First-principles data

Calculations on Fe2S3 in R-3c (+0.8% biaxial strain in the (0001) plane) with DFT-PBE yield a strain normal to the (0001) plane of -0.689 %.